An O atom (neighbours Ga at 1.81 Å (which has 4 O), In at 2.13 Å (6 O), In at 2.20 Å (5 O), In at 2.63 Å (5 O); 2.5 Å from the defect) at an O vacancy (charge 0; the missing O was bonded to 2 In and 1 Ga; nearest metals Ga at 1.5 Å, In at 1.8 Å, In at 2.4 Å, Zn at 3.2 Å and Zn at 3.2 Å) in amorphous InGaZnO4 cooled from the melt at 3 K/ps was studied in LAK ΔSCF on r2SCAN geometries (remark: not checked against measurements; a learned potential made the glass), where its ΔEB(O 1s) with respect to the pristine-film O average equals 0.14 eV.

Within DFT (PBEsol), the (101) twin boundary in monoclinic HfO2 (remark: not checked against measurements) is found to have a grain boundary energy of 0.603 J m-2.

Within rev-vdW-DF2, the reaction MoO(OH)I2* → MoOI2* + OH* on Mo(321) (remark: the barrier may be far too high, as the path may not begin at the reactant's lowest pose) is found to have a dTS(Mo-O), breaking bond of 2.57 Å, a magnitude of the imaginary frequency at the transition state in the rigid-slab approximation of 93 cm-1, a net QTAIM charge on the adsorbate in the transition state of -1.65 e and a ΔZPE‡ (forward) of -0.02 eV.

diffusion of the Ru self-interstitial along the Σ7 (321)[-111] symmetric tilt grain boundary in CsCl-type RuAl was studied in r2SCAN meta-GGA (remark: not checked against measurements), where its defect formation energy at the boundary minus that of the same defect in bulk RuAl equals -3.26 eV.

Within r2SCAN meta-GGA, slip by 1/3[-12-10] on (10-10) in hexagonal GaAs [P63mc, no. 186] (cut through the narrow interlayer gap, 1.15 Å wide) is found to have a magnitude of the slip displacement vector of 3.994 Å.

Within ωB97M-V//PBE0-D3(BJ), the gas-phase reaction Si(CH2SiMe3)(OMe)3 → Si(OMe)3 + CH2SiMe3 is found to have a BDE_298 of 422.0 kJ/mol, a G(products) − G(reactants) at 298 K and 1 bar of 359 kJ/mol, a G(products) − G(reactants) at 500 K and 1 bar of 315 kJ/mol and a G(products) − G(reactants) at 700 K and 1 bar of 272 kJ/mol.

Within r2SCAN+rVV10, tetragonal (P42/nmc) Hf0.25Zr0.75O2 with Ba on 6.25% of the cation sites and compensating vacancies on 3.12% of the O sites (stress-free, one quasi-random Zr23Hf7Ba2O62 cell) (remark: the tetragonal cell is distorted, and is tetragonal only on average) is found to have a CN_eff(O) of 3.3 and an average length of bonds to O of 2.150 Å.

the gas-phase reaction SiCl(CH3)3 + Si(O)(OSiH3)3 → SiCl(CH2)(CH3)2 + Si(OH)(OSiH3)3 (second reactant: a molecular model of a non-bridging oxygen, which is an Si-O radical; surface modeled: silica) was studied in PBE0-D3(BJ)//ωB97X-D3(BJ) (remark: not checked against measurements), where its enthalpy change of the reaction at 298 K equals -80.6 kJ/mol.

An O atom (neighbours Zn at 2.00 Å (which has 5 O), In at 2.03 Å (5 O), In at 2.05 Å (4 O); 2.31 Å from the defect) at an O vacancy (charge +2; the missing O was bonded to 2 In and 2 Zn; nearest metals In at 2.1 Å, Zn at 2.6 Å, Zn at 2.6 Å, In at 2.7 Å and Zn at 3.2 Å) in indium zinc oxide (amorphous, 1 In per 3 Zn) (1 eV broadening, energies calibrated against the measured ZnO peak) was studied in LAK with a full core hole on r2SCAN geometries (remark: not checked against measurements; a learned potential made the glass; includes a lasting rearrangement of the glass), where its maximum cross-section σ_max of the 1st of 4 O K-edge absorption peaks equals 0.69 Mb, its O K-edge absorption cross section at the 2nd of 4 peaks equals 0.68 Mb, its O K-edge absorption cross section at the 3rd of 4 peaks equals 0.84 Mb and its O K-edge XAS intensity at the top of peak 4 of 4 (as a cross section) equals 0.38 Mb.

Within RPBE//rev-vdW-DF2, the C adatom on Si-terminated HfSi(210) (lattice parameters b < c < a) (remark: the same calculation in rev-vdW-DF2 missed its lab check; the surface itself rearranges) is found to have an E_form using CH4 gas and H2 gas as references of 2.79 eV.

Within r2SCAN meta-GGA, a Zn atom (neighbours O at 1.93, 1.95, 1.98 and 2.36 Å; H at 1.78 Å; nearest metal Zn at 2.69 Å; 1.78 Å from the defect) at interstitial H (charge 0; as H on metal; nearest metals Zn at 1.7 Å, Zn at 1.8 Å, Zn at 2.1 Å, Zn at 3.5 Å and Ga at 3.5 Å) in amorphous oxide with a metal composition of In:Ga:Zn = 2:1:3 (remark: a learned potential made the glass; the structure isn't a minimum in HSE06; this form is never the stable one in HSE06) is found to have a s contribution to the local spin moment in the PAW sphere of -0.008 electrons, a np↑ − np↓ within the atomic PAW sphere of -0.005 electrons and a d-projected spin population within the atomic PAW sphere of 0.049 electrons.

gaseous V(vinyl)Cl2 (name: dichloro(vinyl)vanadium) was studied in ωB97M-V//ωB97X-D3(BJ) (remark: not checked against measurements; a ground state's spin is unsure), where its ionization energy (adiabatic) equals 8.46 eV.

Si-Br hydrolysis of SiH2(SiH3)-Br by H2O (halogen-etched Si cluster model, aqueous) (extra explicit H2O: 3, medium: pure water, mechanism: associative) was studied in ωB97M-V/SMD//B3LYP-D4 (remark: this method missed its lab check; no saddle was found, so a constrained structure stands in for it), where its Gibbs energy of activation Δ‡G for TS1 measured from the isolated reactants (formation of the Si-O bond, 25 °C) equals 24.5 kJ/mol.

Within r2SCAN + spin-orbit coupling + Boltzmann transport with a constant mean free path, Ca3Tl5 [Cmcm] (r2SCAN structure, axes b < a < c) (remark: the same calculation in r2SCAN missed its lab check; a component's sign depends on the scattering that is assumed) is found to have an initial slope dρ_H/dB of the ordinary Hall resistivity for B ∥ a at 295 K (negative if electron-like) of -0.497 ×10⁻¹⁰ m³/C, a weak-field ordinary Hall coefficient at 295 K with the magnetic field along the b axis of 8.29 ×10⁻¹⁰ m³/C, a weak-field ordinary Hall constant at 295 K for a c-axis field (positive if hole-like) of 2.89 ×10⁻¹⁰ m³/C and an ordinary RH at 295 K (low-field limit, directional average, negative if electron-like) of 3.56 ×10⁻¹⁰ m³/C.

Within r2SCAN meta-GGA, an additional Cl atom in a-TaN (in one cell, at the highest saddle of the easiest endless path, with nearby atoms Ta 2.36, Ta 2.38, N 2.44, Ta 2.44, N 2.50, N 2.57, N 2.64, N 2.68, Ta 2.69 Å away, without zero-point energy) (remark: not checked against measurements; the glass itself settled at a site, which makes this unsure; the glass itself settled at a saddle, which makes this unsure; a most stable site has a host atom moved to another place, and a lower one may have been missed; for H in metallic glasses such barriers are mostly above the measured ones; a learned potential made the glass) is found to have a diffusion activation energy of 4.14 eV.

*Mo(HCl)NCl2 → *MoNCl2 + *HCl on β-Mo2N(001) (Mo/N-terminated) was studied in harmonic transition-state theory on optB88-vdW//rev-vdW-DF2 (remark: the same calculation in rev-vdW-DF2 missed its lab check on barriers; a bond is so stretched that an adsorbate may be little more than its pieces), where its log10 of the forward rate constant in s⁻¹ at 200 °C equals 11.9, its log10 of the forward rate constant in s⁻¹ at 300 °C equals 12.0 and its log10 of the forward rate constant in s⁻¹ at 400 °C equals 12.1.